Simulation summary

TASK predicts that interstitial H near the interface of orthorhombic Hf0.5Zr0.5O2(100) on amorphous Al2O3 (3.5 Å into the amorphous Al2O3 from interface 1, bonded to 1 O at charge +1, bonded to 2 Al at charge -1) (remark: one site in one model; shallow levels aren't counted; its depth differs with its charge) has a stable charge q for EF at the VBM of orthorhombic Hf0.5Zr0.5O2 of 1 e and a preferred charge state with EF at the bottom of the conduction band of orthorhombic Hf0.5Zr0.5O2 of -1 e.

DFT-r2SCAN gives an O vacancy with added 2 H near the interface of orthorhombic Hf0.5Zr0.5O2(100) on amorphous SiO2 (0.6 Å into the amorphous SiO2 from interface 1) (remark: one site in one model; shallow levels aren't counted; the passivant doesn't stay bonded at the defect; includes a wider rearrangement of the stack) a stable charge q for EF at the VBM of orthorhombic Hf0.5Zr0.5O2 of 4 e and a preferred charge state with EF at the bottom of the conduction band of orthorhombic Hf0.5Zr0.5O2 of 0.00 e.